Calculated properties

According to r²SCAN+rVV10//rev-vdW-DF2, O2 adsorbed on the (10-15) surface of Ru precovered with 1.2 chd per nm² (1.69 nm² cell, chd: 1,3-cyclohexadiene) (remark: the same calculation in rev-vdW-DF2 missed its lab check on clean surfaces; an adsorbed state may be short-lived; it may split as it lands; the clean surface's cell may differ in width) has a change in adsorption energy from the clean surface (positive if weaker) of 0.11 eV.